{"formula": "Ho6WO12", "sg": "R-3", "xc": "DFT-r2SCAN", "energy of formation [eV/atom]": -3.7}
{"formula": "In4Ge5Se4Br2", "sg": "R-3m", "xc": "r2SCAN+rVV10", "energy of formation [eV/atom]": -0.5}
{"formula": "ordered Na0.5Li0.5N3", "sg": "C2/m", "xc": "r2SCAN+rVV10", "calculated least direct gap [eV]": 4.47}
{"formula": "K2SeBr6", "sg": "Fm-3m", "xc": "DFT-HSE06", "calculated least direct gap [eV]": 2.70}
{"formula": "Zr6RuTe2", "sg": "P-62m", "xc": "r2SCAN+rVV10", "volume [Å³/atom]": 21}
{"formula": "Zn4P2Se", "sg": "I-4m2", "xc": "r2SCAN, averaged at 300 K", "mean hole mass [mₑ]": 0.36}
{"formula": "karrooite (MgTi2O5)", "sg": "Cmcm", "xc": "DFT-r2SCAN", "lattice thermal conductivity in its best direction at 300 K by the Boltzmann equation in r2SCAN [W/(m K)]": 10.90, "free path beyond which half of the heat is carried at 300 K by the Boltzmann equation in r2SCAN [nm]": 66.7, "mean lattice thermal conductivity with one isotope of each element at 300 K by the Boltzmann equation in r2SCAN [W/(m K)]": 10.00, "share of the heat-carrying phonons' scattering that is by four-phonon collisions at 300 K by the Boltzmann equation in r2SCAN [%]": 7}
{"formula": "FeCuAl3", "sg": "P3m1", "xc": "r2SCAN, for the best-conducting or the mean polarisation", "remark": "above a zero of ε1 at 1.70 eV that is too damped to count", "energy of the lowest plasmon for the best-conducting or the mean polarisation [eV]": 17.11}
{"formula": "ScVB4", "sg": "P6/mmm", "xc": "DFT-PBEsol", "resistivity at 300 K of a square wire 8 nm wide [μΩ cm]": 23.4}
{"formula": "Na3Ba3Bi2Sb", "sg": "P-62m", "xc": "r2SCAN+rVV10", "density-of-states mass of the electrons [mₑ]": 0.39, "electron mass in the lightest direction [mₑ]": 0.19, "electron mass in the heaviest direction [mₑ]": 0.70, "electrons' distance to the next band at their edge [eV]": 0.13, "density-of-states mass of the holes [mₑ]": 0.43, "hole mass in the lightest direction [mₑ]": 0.13}
{"formula": "InTe", "sg": "Fm-3m", "xc": "DFT-r2SCAN", "phonon-limited resistivity at 300 K along the best direction [μΩ cm]": 24.70, "ratio of the highest to the lowest resistivity by direction": 1.00, "phonon-limited resistivity at 77 K by Ziman's formula in r2SCAN [μΩ cm]": 5.49, "rise of the phonon-limited resistivity with temperature at 300 K in r2SCAN [% per K]": 0.34, "Drude lifetime of the electrons at 300 K in r2SCAN [fs]": 4.5, "plasma energy in r2SCAN [eV]": 6.62}
{"formula": "SrGa2Sb2O7", "sg": "R32", "xc": "DFT-r2SCAN", "density [g/cm³]": 4.77, "energy above competing phases [meV/atom]": 32, "cohesive energy [eV/atom]": 4.72}